Calculated properties

an optimally tuned hybrid (PBE-based, with a spin-orbit correction) run on lithium rubidium molybdate [P2₁3] finished: calculated smallest vertical gap minus fundamental gap at the optimally tuned hybrid level = 0.01 eV
an optimally tuned hybrid (PBE-based, with a spin-orbit correction) run on Ba2InTaO6 [Fm-3m] finished: calculated smallest vertical gap minus fundamental gap at the optimally tuned hybrid level = 0.00 eV
an optimally tuned hybrid (PBE-based, with a spin-orbit correction) run on BaCdO₂ [Pnma] finished: calculated smallest vertical gap minus fundamental gap at the optimally tuned hybrid level = 0.10 eV
an optimally tuned hybrid (PBE-based, with a spin-orbit correction) run on Tl₂HgZnF₆ [R3̄] finished: calculated smallest vertical gap minus fundamental gap at the optimally tuned hybrid level = 0.00 eV
an optimally tuned hybrid (PBE-based, with a spin-orbit correction) run on CsAgH₂ [Fd3̄m] finished: calculated smallest vertical gap minus fundamental gap at the optimally tuned hybrid level = 0.00 eV
an optimally tuned hybrid (PBE-based, with a spin-orbit correction) run on beta-Cu2HgI4 [I-42m] finished: calculated smallest vertical gap minus fundamental gap at the optimally tuned hybrid level = 0.00 eV
an optimally tuned hybrid (PBE-based, with a spin-orbit correction) run on HfSn₂O₆ [Pnnm] finished: calculated smallest vertical gap minus fundamental gap at the optimally tuned hybrid level = 0.00 eV
an optimally tuned hybrid (PBE-based, with a spin-orbit correction) run on LuCuS₂ [P3m1] finished: calculated smallest vertical gap minus fundamental gap at the optimally tuned hybrid level = 0.75 eV
an optimally tuned hybrid (PBE-based, with a spin-orbit correction) run on CsLiAs₂O₆ [P1] finished: calculated smallest vertical gap minus fundamental gap at the optimally tuned hybrid level = 0.21 eV
an optimally tuned hybrid (PBE-based, with a spin-orbit correction) run on RaSr₂TeO₆ [R3m] finished: calculated smallest vertical gap minus fundamental gap at the optimally tuned hybrid level = 0.00 eV
an optimally tuned hybrid (PBE-based, with a spin-orbit correction) run on rubidium calcium trichloride [R3̄c] finished: calculated smallest vertical gap minus fundamental gap at the optimally tuned hybrid level = 0.00 eV
an optimally tuned hybrid (PBE-based, with a spin-orbit correction) run on Ba3HgTa2O9 [P-3m1] finished: calculated smallest vertical gap minus fundamental gap at the optimally tuned hybrid level = 0.12 eV
an optimally tuned hybrid (PBE-based) run on BN [P63/mmc] finished: calculated smallest vertical gap minus fundamental gap at the optimally tuned hybrid level = 0.70 eV, tuned short-range Hartree–Fock exchange fraction = 32.0 %, quadratic spread of the Wannier function used to tune the functional = 1.30 Å²
an optimally tuned hybrid (PBE-based) run on B1 potassium fluoride finished: calculated smallest vertical gap minus fundamental gap at the optimally tuned hybrid level = 0.00 eV, tuned short-range Hartree–Fock exchange fraction = 45.5 %, quadratic spread of the Wannier function used to tune the functional = 0.72 Å²
an optimally tuned hybrid (PBE-based, with a spin-orbit correction) run on TlBi₂O₄I [P4/mmm] finished: calculated smallest vertical gap minus fundamental gap at the optimally tuned hybrid level = 0.33 eV
an optimally tuned hybrid (PBE-based, with a spin-orbit correction) run on GaAlO₃ [R3̄] finished: calculated smallest vertical gap minus fundamental gap at the optimally tuned hybrid level = 0.12 eV